Computed values

| Compound | Case | Theory | Remark | Result |
|---|---|---|---|---|
| amorphous SiO2 sandwiched between TiN(001) electrodes with 1.7 additional O atoms/nm² | Si atom (bonded to 3 O at 1.62 to 1.69 Å and 1 N at 1.74 Å; 2.3 Å into the amorphous SiO2 from the electrode's outer plane) in a stack | PBEsol ΔSCF on r²SCAN geometries | atoms' shifts narrowly missed their lab check; one small model of the interface; the oxide's binding energies are probably too high | XPS binding energy of Si 2p with respect to the Fermi level, calibrated to a single experimental line 102.69 eV |
| HfO2/nitrided SiO2 on Si(001) | mean line of the regular Si atoms inside the amorphous SiO2 on the channel's upper face in a stack | PBEsol ΔSCF on HSE06 geometries | one small model of the interface; includes this model's interface dipole | silicon 2p photoelectron binding energy E_b below the Si valence-band top, calibrated to one experimental reference line 102.93 eV |
| Si3N4-covered Si(001) | mean line of the regular Si atoms inside the Si in a stack | PBEsol ΔSCF on HSE06 geometries | one small model of the interface | silicon 2p photoelectron binding energy E_b below the Si valence-band top, calibrated to one experimental reference line 99.61 eV |
| atomistic model 4 of SiO2 on the (001) surface of silicon | mean line of the regular Si atoms inside the Si in a stack | PBEsol ΔSCF on HSE06 geometries | one small model of the interface | silicon 2p photoelectron binding energy E_b below the Si valence-band top, calibrated to one experimental reference line 99.65 eV |
| polar-oriented GaN with Si3N4 overlayers | mean line of the regular Si atoms inside the amorphous Si3N4 in a stack | PBEsol ΔSCF on HSE06 geometries | one small model of the interface | Si 2p XPS binding energy from the valence-band edge of GaN, calibrated with one measured peak 100.65 eV |
| sandwich of non-crystalline SiO2 between tungsten (110) slabs enriched in oxygen by 1.8 atoms per nm² | Si atom (bonded to 2 O at 1.62 to 1.76 Å and 2 W at 2.36 to 2.85 Å; 1.9 Å into the amorphous SiO2 from the electrode's outer plane) in a stack | r²SCAN ΔSCF | atoms' shifts narrowly missed their lab check; one small model of the interface; the stack has a lower, rebuilt form; the oxide's binding energies are probably too high | XPS binding energy of Si 2p with respect to the Fermi level, calibrated to a single experimental line 100.76 eV |